DFT results

Formula	Symmetry	Case	Functional	Remark	Result
As8CdLa4Zn	I-42m, #121	+1.5% uniaxial strain along [100]	r2SCAN	-	density of states within about 0.4 eV of the Fermi energy 0.248 states/eV per atom; strain energy 2.086 meV atom⁻¹; uniaxial stress (tension positive) 1.778 GPa
Pt7NiGe4	C2/m	-	optPBE-vdW	-	density of states within about 0.4 eV of the Fermi energy 0.381 states/eV per atom
Al10MoPt2Ti2W	Fmm2, #42	at 5 GPa	PBEsol	-	density of states within about 0.4 eV of the Fermi energy 0.505 states/eV per atom
MoNbSe4	P-3m1, #164	-	r2SCAN+rVV10	-	density of states within about 0.4 eV of the Fermi energy 0.381 states/eV per atom
GeSi3Sn2	P3m1, #156	-3% biaxial strain in the (0001) plane	mBEEF	-	density of states within about 0.4 eV of the Fermi energy 0.173 states/eV per atom
FeMn5Pt6	C2/m, #12	on the lattice of Ni6Mn5Fe	r2SCAN	doubtful: it relaxed to a cell whose proportions differ from the given one's by over 8%	density of states within about 0.4 eV of the Fermi energy 0.569 states/eV per atom; spin polarisation near the Fermi level -4.96 %; highest spin magnetic moment among all atomic sites 3.706 Bohr magnetons
AsMnMo	P-43m, #215	+1.5% uniaxial strain along [110], other dimensions held	HSE06	-	density of states within about 0.4 eV of the Fermi energy 0.198 states/eV per atom; strain energy 3.212 meV atom⁻¹; uniaxial stress (tension positive) 4.494 GPa
Pt4Si4TiZr2	Immm, #71	+2.4% uniaxial strain along [010]	PBEsol	-	density of states within about 0.4 eV of the Fermi energy 0.414 states/eV per atom; strain energy 6.346 meV atom⁻¹; uniaxial stress (tension positive) 5.345 GPa